LaB6 in No. 221 / PBE (remark: doubtful: it includes the strain energy of another functional's geometry) / E_f -0.6 eV/atom; vs experiment: formation enthalpy = -400 kJ/mol (cubic hexaboride)
Cr6Cu2CN in No. 225 / MACE-MPA-0 (machine-learned potential) / E_f 0.0 eV/atom
WSSe in No. 164 / PBE+D3(BJ) / E_f -0.8 eV/atom
chalcopyrite CuGaSe2 in I-42d / r2SCAN (remark: doubtful: it includes the strain energy of another functional's geometry) / E_f -0.6 eV/atom; vs experiment: formation enthalpy = -316.6 kJ/mol
SnPbSi3Ge5 in No. 8 / PET-OMAD-S (machine-learned potential) / E_f 0.1 eV/atom
MoSn2 in No. 180 / PET-MAD-S 1.6+D3(BJ) (machine-learned potential) / E_f 0.2 eV/atom
Cd2ZnTe3 in No. 44 / r2SCAN+D3(BJ) (remark: doubtful: it includes the strain energy of another functional's geometry) / E_f -0.5 eV/atom
HfZrSe6 in Pm, sheet, 1 layer / LDA (remark: doubtful: it includes the strain energy of another functional's geometry) / E_f -1.0 eV/atom
CaIrS2O in No. 63 / PBEsol (remark: doubtful: it includes the strain energy of another functional's geometry) / E_f -1.2 eV/atom
Fe2PBr in No. 99, nanosheet, 1-layer slab / PET-OMat-S (machine-learned potential) (remark: doubtful: it includes the strain energy of another functional's geometry) / E_f -0.1 eV/atom
MoReS2Se2 in No. 8 / PBE+D3(BJ) / E_f -0.6 eV/atom
AuCu2Sn in Ama2 / PBEsol / E_f 0.0 eV/atom